Calculations on the band of the twist of NH2 bonded to two Ru (2 modes per cell) at the reacting site after the step N2H4 → NH2* + NH2* (N2H4 dissociates at its N-N bond) on uncovered (0001) face of ruthenium (supercell cross-section 1.0 nm²) with r2SCAN+rVV10 (remark: not checked against measurements; the product may have lower forms) yield an IR intensity per cell with the field normal to the surface of 0.0 km/mol. Calculations on the band of the bend of OH bonded to two Hf (the 6th highest in wavenumber of 7 such; 2 modes per cell) at the reacting site before the step O-H* + O-Hf(OH)3* → (O)2Hf(OH)2* + H2O (earlier: HfCl4 binds at O-H and loses Cl as HCl, then H2O replaces the grafted group's Cl with OH, releasing HCl (three times)) on hydroxyl-terminated monoclinic HfO2(-111) with 2.3 terminal and 2.3 bridged OH per nm² (supercell cross-section 1.3 nm²) with rev-vdW-DF2 (remark: not checked against measurements) yield an IR intensity per cell with the field normal to the surface of 68 km/mol. Calculations on the band of the Hf-O stretch of OH bonded to Hf (mixed with the bend of OH bonded to Hf and Si; the 2nd highest in wavenumber of 3 such; one mode per cell) at the reacting site after the step O-Hf(C5H5)(OH)2* + H2O → O-Hf(OH)3* + CpH (earlier: HfCp(NMe2)3 binds at O-H and loses NMe2 as HNMe2, then H2O replaces the grafted group's NMe2 with OH, releasing HNMe2 (twice)) on (101)-oriented alpha-cristobalite SiO2 with 4.9 Q3 Si-OH surface sites per nm² (supercell cross-section 1.6 nm²) with r2SCAN+rVV10 (remark: not checked against measurements; the product may have lower forms; less sure, as it couples to atoms that were held) yield an IR intensity per cell with the field normal to the surface of 8.3 km/mol. Calculations on the band of the Si-H stretch of SiH bonded to three Si (mixed with the Ge-H stretch of GeH3 bonded to Si; 3 modes per cell) at the reacting site after the step Ge2H6(g) → GeH3* + GeH3* (at two bonded surface atoms (bare Si and bare Ge)) on otherwise H-covered Si(110) (1.3 nm² cell) with PBEsol (remark: not checked against measurements; the product may have lower forms) yield an IR intensity per cell with the field normal to the surface of 7.6 km/mol. Calculations on the band of the O-H stretch of hydrogen-bonded OH bonded to two Al (the highest in wavenumber of 4 such; one mode per cell) at the reacting site after the step O-H* + (O)2HfCl2* → (O)3HfCl* + HCl (earlier: HfCl4 binds at O-H and loses Cl as HCl, then the grafted group loses Cl as HCl to another O-H) on hydroxylated α-Al2O3(0001), with 15.3 bridging OH per nm² (1.4 nm² cell) with rev-vdW-DF2 (remark: not checked against measurements; the product may have lower forms) yield an IR intensity per cell with the field normal to the surface of 1.8 km/mol. With rev-vdW-DF2, we obtain for the band of the antisymmetric N-H stretch of hydrogen-bonded NH2 bonded to Si (4 modes per cell) at the reacting site before the step N-H* + Hf(NMe2)4 → N-Hf(NMe2)3* + HNMe2 on β-Si3N4(10-10) with 4.5 NH2/nm² and 4.5 NH/nm² (supercell cross-section 1.3 nm²) (remark: not checked against measurements) an IR intensity per cell with the field normal to the surface of 0.2 km/mol. Calculations on the band of the antisymmetric Mo-F stretch of F bonded to Ir and Mo (one mode per cell) at the reacting site after the step MoF6 → MoF5* + F* on uncovered (111) face of iridium (supercell cross-section 1.0 nm²) with r2SCAN+rVV10 (remark: not checked against measurements; the product may have lower forms) yield an IR intensity per cell with the field normal to the surface of 0.0 km/mol. Calculations on the band of the Ga-O stretch of O bonded to two Ga and In (one mode per cell) at the reacting site before the step O-GaMe2* + H2O → O-GaMe(OH)* + CH4 (earlier: GaMe3 binds at O-H and loses Me as CH4) on amorphous InGaZnO4 with 6.9 OH per nm² (1.2 nm² cell) with r2SCAN+rVV10 (remark: not checked against measurements; one small patch, and a learned potential made the glass) yield an IR intensity per cell with the field normal to the surface of 30 km/mol. With PBEsol, we obtain for the band of the rock of CH3 bonded to C (mixed with the rock of CH2 bonded to C and N; the lower in wavenumber of 2 such; one mode per cell) at the reacting site after the step O-H* + Hf(NEtMe)4 → O-Hf(NEtMe)3* + HNEtMe on Ge(100)-2×1 saturated with one OH and one H per dimer (OH groups aligned on one side of the row) (supercell cross-section 1.3 nm²) (remark: not checked against measurements; the product may have lower forms; rough, from few k-points) a total in-plane IR intensity per cell (both components added) of 2.4 km/mol. With r2SCAN+rVV10, we obtain for the band of the scissor of SH2 bonded to Zn (3 modes per cell) at the reacting site before the step S-H* + SiMe3(NMe2) → S-SiMe3* + HNMe2 on zinc-blende ZnS(110), with one H2S for each top Zn, a third of them split into SH and H (1.2 nm² cell) (remark: not checked against measurements) an IR intensity per cell with the field normal to the surface of 3.0 km/mol. With PBEsol, we obtain for the band of the W-O stretch of O bonded to Hf and three W (mixed with the Hf-O stretch of O bonded to Hf and three W; Hf-O stretch of O bonded to Hf and two W; the highest in wavenumber of 3 such; one mode per cell) at the reacting site after the step HfCl4 → HfCl3* + Cl* on W(110), with half a layer of O in threefold hollows (2×1) (1.1 nm² cell) (remark: not checked against measurements; the product may have lower forms) an IR intensity per cell with the field normal to the surface of 0.4 km/mol. Calculations on the band of the Al-Cl stretch of Cl bonded to Al (one mode per cell) at the reacting site before the step MoCl4* → MoCl3* + Cl* (earlier: MoCl5 dissociates at its bond to Cl) on uncovered (111) face of aluminum (supercell cross-section 1.1 nm²) with PBEsol (remark: not checked against measurements) yield an IR intensity per cell with the field normal to the surface of 10 km/mol. Calculations on the band of the rock of CH3 bonded to Ga (the higher in wavenumber of 2 such; one mode per cell) at the reacting site after the step GaMe3 → GaMe2* + Me* on bare Mo(110) (1.1 nm² cell) with r2SCAN+rVV10 (remark: not checked against measurements; the product may have lower forms) yield an IR intensity per cell with the field normal to the surface of 17 km/mol. Calculations on the band of the antisymmetric deformation of CH3 bonded to Si (6 modes per cell) at the reacting site after the step O-H* + SiMe3(NMe2) → O-SiMe3* + HNMe2 on AlN(10-10), with one OH on each top Al and one H on each top N (0.9 nm² cell) with rev-vdW-DF2 (remark: not checked against measurements; the product may have lower forms) yield an IR intensity per cell with the field normal to the surface of 5.2 km/mol.